DFT results

C18H14O2S2 (P-1) by r2SCAN+rVV10 → hole effective mass at 34° from [1−1−1] 1.2 m0, hole effective mass at 34° from [111] 2.9 m0, effective hole mass along a direction tilted 12° from the c axis 41 m0
Pt4Sn12Y (Im-3, #204) by r2SCAN meta-GGA → d_NN(Pt–Sn) 2.66 Å, d_NN(Y–Sn) 3.56 Å